We ran transition-state theory on PBEsol with r2SCAN+rVV10's prefactor on a lone Ag adatom at a step of Cu(100) whose edge runs along a close-packed row (remark: the same calculation in r2SCAN+rVV10 missed its lab check on barriers) and found that its interlayer mass-transport rate per path, hopping mechanism, downward, at 25 °C is 2.3 s⁻¹, its interlayer mass-transport rate per path, hopping mechanism, downward, at 100 °C is 600 s⁻¹, its interlayer mass-transport rate per path, hopping mechanism, downward, at 250 °C is 340000 s⁻¹ and its interlayer mass-transport rate per path, hopping mechanism, downward, at 400 °C is 1.2e+07 s⁻¹.